Simulation summary

| formula | symmetry | functional | DOS near EF (about ±0.4 eV) [states/eV per atom] |
|---|---|---|---|
| La2Pd4Al3Si | P-4m2 | HSE06 | 0.493 |